Simulation summary

| Crystal | Space group | Case | Theory | Remark | Result |
|---|---|---|---|---|---|
| barium vanadium sulfide Ba2VS4 | P2_1/m, No. 11 | - | r2SCAN+rVV10 | - | enthalpy of formation -1.9 eV per atom |
| platinum thallium arsenide Pt5TlAs | P4/mmm, No. 123 | conduction electrons | HSE06+SOC | - | largest ratio of power factor to scattering time at 300 K 0.32 ×10¹⁰ W/(m K² s); largest ratio of power factor to scattering time at 600 K 2.3 ×10¹⁰ W/(m K² s); largest ratio of power factor to scattering time at 900 K 6.1 ×10¹⁰ W/(m K² s) |
| lanthanum platinum oxide LaPtO3 | Pbcm, No. 57 | at 600 K | DFT-r2SCAN | - | third-order anharmonic force in classically sampled thermal configurations as a percent of the harmonic force 24; four-phonon share of heat-carrying phonon scattering in per cent 6; coherences' conductivity κC as a percentage of total lattice thermal conductivity 15 |
| SbTeI | C2/m, No. 12 | - | r2SCAN+SOC | The undoped crystal's own electrons and holes change the coefficient by 10 μV/K or more up to 10¹⁹ per cm³ at 900 K, and the second set's often at heavier doping and lower temperature too. Those values hang on the gap, and on giving electrons and holes the same relaxation time. r2SCAN usually makes a gap too narrow. HSE06 gives these bands a gap of 1.04 eV | ratio of electrical conductivity to relaxation time along the highest-conductivity axis at 600 K without doping 0.0041 ×10¹⁸ per Ω m s; ratio of electrical conductivity to relaxation time along the highest-conductivity axis at 900 K without doping 0.099 ×10¹⁸ per Ω m s; electrical conductivity divided by relaxation time (undoped, second-best conducting axis, 600 K) 0.0028 ×10¹⁸ per Ω m s; electrical conductivity divided by relaxation time (undoped, second-best conducting axis, 900 K) 0.063 ×10¹⁸ per Ω m s; intrinsic conductivity per relaxation time σ/τ at 600 K along the least conductive axis 0.0012 ×10¹⁸ per Ω m s; intrinsic conductivity per relaxation time σ/τ at 900 K along the least conductive axis 0.032 ×10¹⁸ per Ω m s |